{"compound": "As1 O6 Pb1 Sb1", "space_group": "P312, #149", "method": "PBE", "remark": "doubtful: it includes the strain energy of another functional's geometry", "formation energy referenced to the P-31m phases of PbSb2O6 and PbAs2O6 [meV per atom]": 13.75}